Crystal & System & Theory & Remark & Result \\
\hline
bare (0001) face of beta-Si$_3$N$_4$ & C atom (bonded to H, 2 C and Hf) of intact adsorbed HfCp(NMe2)3, at a coverage of 0.67/nm² & HSE06 ΔSCF on r2SCAN+rVV10 geometries & not checked against measurements; the surface is metastable, as it has a lower form; partly dissociated, with a bond stretched by over 18%; at best metastable, as a reacted form is lower; less sure, as electrons probably drifted into a level that the hole pulls down & carbon 1s core-electron binding energy shift (ΔCEBE) relative to C bonded to H, 2 C and Hf in tris(dimethylamino)cyclopentadienyl hafnium vapor -0.20 eV \\
Si(100)-(2×1), with one Br on each dimer atom & C atom (in CH3; bonded to 3 H, and to Si of the surface) of reacted AlMe3 (split into C2H6AlBr (with Br from the slab, with no bond to the surface) and CH3 (on Si)), coverage 0.85 per nm² & PBEsol ΔSCF on r2SCAN+rVV10 geometries & not checked against measurements; other products may be lower & C 1s binding energy shift relative to C bonded to 3 H and Al in gas-phase trimethylaluminum -0.56 eV \\
pristine ruthenium (0001) substrate & C atom (bonded to H and 2 C, and to Ru of the surface; one of 4 alike) of intact adsorbed HfCp2Cl2, at a coverage of 0.99/nm² & PBEsol ΔSCF on r2SCAN+rVV10 geometries & not checked against measurements; partly dissociated, with a bond stretched by over 18% & core-level C 1s binding-energy shift (relative to C bonded to H, 2 C and Hf in gaseous HfCp2Cl2, after adding the adsorbate-free surface's work function) -1.16 eV \\
bare Cu(111) & C atom (bonded to 3 H and Al; one of 2 alike) of intact adsorbed AlMe2(OiPr), coverage 0.67 per nm² & PBEsol ΔSCF on r2SCAN+rVV10 geometries & not checked against measurements & C 1s core-level shift vs. C bonded to 3 H and Al in gaseous AlMe2(OiPr) (adsorbate-free surface work function added) -1.88 eV \\
bare GaN(10-10) & C atom (bonded to H, 2 C and Co; one of 5 alike) of intact adsorbed CoCp(CO)2, coverage 1.01 per nm² & r2SCAN ΔSCF on r2SCAN+rVV10 geometries & not checked against measurements & core-level C 1s binding-energy shift (relative to C bonded to H, 2 C and Co in gaseous CoCp(CO)2) -0.77 eV; initial-state part of the C 1s shift (relative to C bonded to H, 2 C and Co in gaseous CoCp(CO)2) 0.65 eV; final-state (screening) part of the C 1s shift (relative to C bonded to H, 2 C and Co in gaseous CoCp(CO)2) -1.42 eV \\
hydroxylated bixbyite In$_2$O$_3$(111) surface with 3.4 bridging OH groups per nm² & C atom (in C2H6InO3; bonded to 2 H, O and In) of the adsorbed product of the step O-InMe2* + O3 → O-InMe(CH2-OOOH)* (earlier: InMe3 binds at O-H and loses Me as CH4), at a coverage of 0.56/nm² & PBEsol ΔSCF on r2SCAN+rVV10 geometries & not checked against measurements; the product may have lower forms & C 1s BE shift relative to C coordinated to 3 H and one In in trimethylindium (TMI) vapor 0.42 eV \\
4H-SiC & $\mathrm{B_{C}}$–$\mathrm{B_{C}}$ complex, 4H polytype, charge 0, on the C site with 4 Si at 1.89 Å, atom: C with 4 Si at 1.89 to 1.91 Å, 3.2 Å from the defect & PBEsol ΔSCF on r2SCAN geometries & such values missed their lab check & C 1s binding energy shift with respect to the corresponding site in the pristine bulk 0.11 eV; C 1s core-level shift with respect to the site-averaged pristine bulk value 0.14 eV \\
low-cristobalite SiO$_2$ (101) facet terminated by single silanols at 4.9/nm² & C atom (in C12H31GaN3; bonded to 3 H and C; C-C 1.51 Å) of reacted Ga(NEt2)3 (turned into C12H31GaN3 (with H from the slab, on O)), at a coverage of 0.61/nm² & PBEsol ΔSCF on r2SCAN+rVV10 geometries & not checked against measurements; other products may be lower & core-level C 1s binding-energy shift (relative to C bonded to 3 H and C in gaseous Ga(NEt2)3) 0.98 eV \\
nitrided SiO2 on the polar faces of 4H-SiC & C atom (bonded to 2 H at 1.08 to 1.10 Å and 2 Si at 1.94 to 1.98 Å; bonded to the added H; 0.7 Å into the amorphous SiO2 from the interface at the Si face (0001) of 4H-SiC) at interstitial H (charge 0; spin moment 1 μB; 1.1 Å into the amorphous SiO2 from the interface at the Si face (0001) of 4H-SiC) in a stack & PBEsol ΔSCF on HSE06 geometries & atoms' shifts narrowly missed their lab check; one small model of the interface; the mean of any spin-split line; includes this model's interface dipole & E$_B$(C 1s) − ⟨E$_B$⟩(C 1s inside defect-free 4H-SiC) 0.03 eV \\
TiSi$_2$(001) (Strukturbericht C54, clean surface) & C atom (in C8H24N4Ta; bonded to 3 H and N; one of 7 alike) of reacted Ta(NMe2)5 (split into C8H24N4Ta (on Si and Ti) and C2H6N (on Ti)), at a coverage of 0.64/nm² & PBEsol ΔSCF on r2SCAN+rVV10 geometries & not checked against measurements; the thin slab distorts; the surface is metastable, as it has a lower form; other products may be lower & C 1s binding energy plus the adsorbate-free surface's work function, minus the 1s binding energy of C bonded to 3 H and N in gas-phase Ta(NMe2)5 -1.29 eV \\
pristine palladium (111) substrate & C atom (in CH3; bonded to 3 H, and to Pd of the surface; one of 2 alike) of reacted InMe3 (split into CH3In (on Pd) and 2 × CH3 (on Pd)), at a coverage of 0.95/nm² & PBEsol ΔSCF on r2SCAN+rVV10 geometries & not checked against measurements; other products may be lower & work-function-corrected C 1s BE shift (adsorbate-free surface Φ added) relative to C coordinated to 3 H and one In in trimethylindium (TMI) vapor -1.12 eV \\
pristine platinum (111) substrate & C atom (in C11H10Co2O5; bonded to O and Co; C-O 1.14 Å, C-Co 1.75 Å) of the adsorbed product of the step CCTBA → CO* + C11H10Co2O5* (CCTBA dissociates at its Co-C bond), at a coverage of 0.94/nm² & r2SCAN ΔSCF on r2SCAN+rVV10 geometries & not checked against measurements; the program warned about the relaxation's electronic state; the product may have lower forms & core-level C 1s binding-energy shift (relative to C bonded to O and Co in gaseous CCTBA, a mean over 6 such atoms, after adding the adsorbate-free surface's work function) -1.64 eV; initial-state part of the C 1s shift (relative to C bonded to O and Co in gaseous CCTBA, a mean over 6 such atoms, after adding the adsorbate-free surface's work function) 0.64 eV; final-state (screening) part of the C 1s shift (relative to C bonded to O and Co in gaseous CCTBA, a mean over 6 such atoms, after adding the adsorbate-free surface's work function) -2.28 eV \\